TiN (space group Fm-3m), under a constant hydrostatic pressure of 4 GPa, in tension along [111], other stresses relaxed, stress and strain counted from the hydrostatic state; r²SCAN (remark: past the first instability in r2SCAN); lateral strain ε_lat parallel to [1-10] at 47.5% axial extension: -5.3 %
Si (space group Fd-3m), ordered alloy with Ge substituting for 1 of 32 Si atoms, electrically neutral I-43m cell of Si31Ge, tensile test along [111], fully relaxed apart from the imposed strain; r²SCAN; lateral strain ε_lat parallel to [1-10] at 15% axial extension: -1.5 %; lateral strain ε_lat parallel to [1-10] at 17.5% axial extension: -1.6 %; lateral strain ε_lat parallel to [1-10] at 20% axial extension: -1.7 %; lateral strain ε_lat parallel to [1-10] at 22.5% axial extension: -1.7 %
NiAl (space group Pm-3m), [100] tensile test at a constant confining pressure of 4 GPa, other stresses relaxed, stress and strain measured from the hydrostatically compressed state; r²SCAN; lateral strain normal to both the tensile axis and [010] at 1% elongation: -0.4 %; lateral strain normal to both the tensile axis and [010] at 2.5% elongation: -1.0 %; lateral strain normal to both the tensile axis and [010] at 5% elongation: -1.9 %; lateral strain normal to both the tensile axis and [010] at 7.5% elongation: -2.9 %; lateral strain normal to both the tensile axis and [010] at 10% elongation: -3.8 %; lateral strain normal to both the tensile axis and [010] at 12.5% elongation: -4.7 %
Rh (space group Fm-3m), [100] tensile test at a constant confining pressure of 4 GPa, other stresses relaxed, stress and strain measured from the hydrostatically compressed state; r²SCAN (remark: run without spin, though a magnetic state lies lower at the highest stress; past the first instability in r2SCAN); lateral strain normal to both the tensile axis and [010] at 12.5% elongation: -3.1 %; lateral strain normal to both the tensile axis and [010] at 15% elongation: -3.6 %; lateral strain normal to both the tensile axis and [010] at 17.5% elongation: -4.2 %; lateral strain normal to both the tensile axis and [010] at 20% elongation: -4.8 %; lateral strain normal to both the tensile axis and [010] at 22.5% elongation: -5.2 %; lateral strain normal to both the tensile axis and [010] at 25% elongation: -5.6 %
HfO2 (space group P2_1/c), baddeleyite, a < b < c, β = 100°, compressive load ∥ [010], other σij = 0; r²SCAN (remark: past the first instability in r2SCAN); transverse strain ε_[100] under an applied compressive strain of 10%: 3.2 %
MoSi2 (space group I4/mmm), C11b structure, uniaxial [001] tension superimposed on a constant hydrostatic tensile stress of 2 GPa, other stress components relaxed, stress and strain relative to the hydrostatic state; r²SCAN (remark: past the first instability in r2SCAN); lateral strain normal to both the tensile axis and [100] at 10% elongation: -1.5 %; lateral strain normal to both the tensile axis and [100] at 12.5% elongation: -1.8 %; lateral strain normal to both the tensile axis and [100] at 15% elongation: -2.1 %; lateral strain normal to both the tensile axis and [100] at 17.5% elongation: -2.4 %; lateral strain normal to both the tensile axis and [100] at 20% elongation: -2.6 %; lateral strain normal to both the tensile axis and [100] at 22.5% elongation: -2.7 %
TaN (space group P-6m2), WC-type, [0001] tension under a constant hydrostatic pressure of 8 GPa, other stress components relaxed, stress and strain relative to the hydrostatic state; r²SCAN (remark: past the first instability in r2SCAN); lateral strain normal to both the tensile axis and [2-1-10] at 17.5% elongation: -2.0 %; lateral strain normal to both the tensile axis and [2-1-10] at 20% elongation: -2.1 %; lateral strain normal to both the tensile axis and [2-1-10] at 22.5% elongation: -2.2 %; lateral strain normal to both the tensile axis and [2-1-10] at 25% elongation: -2.2 %; lateral strain normal to both the tensile axis and [2-1-10] at 27.5% elongation: -2.3 %; lateral strain normal to both the tensile axis and [2-1-10] at 30% elongation: -2.3 %
Al (space group Fm-3m), under [100] uniaxial tensile stress; r²SCAN (remark: past the first instability in r2SCAN); lateral strain normal to both the tensile axis and [010] at 20% elongation: -3.6 %; lateral strain normal to both the tensile axis and [010] at 22.5% elongation: -3.7 %; lateral strain normal to both the tensile axis and [010] at 25% elongation: -3.9 %; lateral strain normal to both the tensile axis and [010] at 27.5% elongation: -4.0 %; lateral strain normal to both the tensile axis and [010] at 30% elongation: -4.2 %; lateral strain normal to both the tensile axis and [010] at 32.5% elongation: -4.3 %
Al2O3 (space group R-3c), α-Al2O3 structure type, compressed along [2-1-10] under uniaxial stress conditions; r²SCAN; ε_trans (⊥ load, ⊥ [01-10]) at ε_axial = −0.8%: 0.1 %; ε_trans (⊥ load, ⊥ [01-10]) at ε_axial = −2%: 0.4 %; ε_trans (⊥ load, ⊥ [01-10]) at ε_axial = −4%: 0.7 %; ε_trans (⊥ load, ⊥ [01-10]) at ε_axial = −6%: 1.2 %; ε_trans (⊥ load, ⊥ [01-10]) at ε_axial = −8%: 1.6 %; ε_trans (⊥ load, ⊥ [01-10]) at ε_axial = −10%: 2.2 %
Ta (space group Im-3m), [111] tensile test under a steady hydrostatic tensile preload of 2 GPa, otherwise free to deform, stress and strain zeroed after preloading; r²SCAN; lateral strain ε_lat parallel to [1-10] at 1% axial extension: -0.3 %; lateral strain ε_lat parallel to [1-10] at 2.5% axial extension: -0.8 %; lateral strain ε_lat parallel to [1-10] at 5% axial extension: -1.6 %; lateral strain ε_lat parallel to [1-10] at 7.5% axial extension: -2.4 %; lateral strain ε_lat parallel to [1-10] at 8.8% axial extension: -2.9 %
Ge (space group Fd-3m), [111] tensile test at a constant confining pressure of 4 GPa, other stresses relaxed, stress and strain measured from the hydrostatically compressed state; r²SCAN; lateral strain ε_lat parallel to [1-10] at 15% axial extension: -1.8 %; lateral strain ε_lat parallel to [1-10] at 17.5% axial extension: -2.1 %; lateral strain ε_lat parallel to [1-10] at 20% axial extension: -2.5 %; lateral strain ε_lat parallel to [1-10] at 22.5% axial extension: -2.9 %; lateral strain ε_lat parallel to [1-10] at 25% axial extension: -3.3 %
Cu (space group Fm-3m), under [100] uniaxial tensile stress; r²SCAN (remark: past the first instability in r2SCAN); lateral strain ε_lat parallel to [010] at 35% axial extension: -6.2 %; lateral strain ε_lat parallel to [010] at 37.5% axial extension: -6.4 %; lateral strain ε_lat parallel to [010] at 40% axial extension: -6.5 %; lateral strain ε_lat parallel to [010] at 42.5% axial extension: -6.6 %; lateral strain ε_lat parallel to [010] at 45% axial extension: -6.7 %
RuAl (space group Pm-3m), under a constant hydrostatic tension of 2 GPa, in tension along [111], other stresses relaxed, stress and strain counted from the hydrostatic state; r²SCAN (remark: run without spin, though a magnetic state lies lower at the highest stress); lateral strain ε_lat parallel to [1-10] at 1% axial extension: -0.2 %; lateral strain ε_lat parallel to [1-10] at 2.5% axial extension: -0.6 %; lateral strain ε_lat parallel to [1-10] at 5% axial extension: -1.2 %; lateral strain ε_lat parallel to [1-10] at 7.5% axial extension: -1.8 %; lateral strain ε_lat parallel to [1-10] at 10% axial extension: -2.4 %; lateral strain ε_lat parallel to [1-10] at 12.5% axial extension: -3.0 %
LiNbO3 (space group R3c), LiNbO3-type, uniaxial tension along [0001], other stress components relaxed; r²SCAN (remark: past the first instability in r2SCAN); lateral strain normal to both the tensile axis and [2-1-10] at 12.5% elongation: -2.3 %; lateral strain normal to both the tensile axis and [2-1-10] at 15% elongation: -2.5 %; lateral strain normal to both the tensile axis and [2-1-10] at 17.5% elongation: -2.7 %; lateral strain normal to both the tensile axis and [2-1-10] at 20% elongation: -2.7 %; lateral strain normal to both the tensile axis and [2-1-10] at 22.5% elongation: -2.6 %; lateral strain normal to both the tensile axis and [2-1-10] at 25% elongation: -2.4 %
C (space group Fd-3m), compressive loading in the [100] direction, uniaxial stress state; r²SCAN; transverse strain ε_[010] under an applied compressive strain of 12%: 2.1 %; transverse strain ε_[010] under an applied compressive strain of 14%: 2.7 %; transverse strain ε_[010] under an applied compressive strain of 16%: 3.3 %; transverse strain ε_[010] under an applied compressive strain of 18%: 4.2 %; transverse strain ε_[010] under an applied compressive strain of 20%: 5.1 %; transverse strain ε_[010] under an applied compressive strain of 22%: 6.1 %
Ru (space group P6_3/mmc), under [10-11] uniaxial tensile stress; r²SCAN; lateral strain normal to both the tensile axis and [-12-10] at 1% elongation: -0.3 %; lateral strain normal to both the tensile axis and [-12-10] at 2.5% elongation: -0.7 %; lateral strain normal to both the tensile axis and [-12-10] at 5% elongation: -1.4 %; lateral strain normal to both the tensile axis and [-12-10] at 7.5% elongation: -2.1 %; lateral strain normal to both the tensile axis and [-12-10] at 8.8% elongation: -2.7 %; lateral strain normal to both the tensile axis and [-12-10] at 10% elongation: -3.3 %